Computed values

With HSE06, we obtain for Mg3BN3 (P63/mmc) (+1.5% biaxial strain in the (0001) plane, other dimensions held) a wavenumber of the lowest-lying optical phonon at the Brillouin zone centre (negative if imaginary) of 57.19 cm^-1.
With PBEsol, we obtain for tetragonal Al2Mg6Ba (P4/mmm) (remark: doubtful) a N(E) within ~0.2 eV of EF of 0.467 states/eV per atom.
With HSE06, we obtain for MgCdZnSe2S (C2) a calculated band gap Eg of 2.55 eV.
With r²SCAN, we obtain for MnAl (P4/mmm) (remark: doubtful; without LO-TO splitting) a maximum zone-center phonon frequency (no LO-TO splitting) of 311 cm^-1.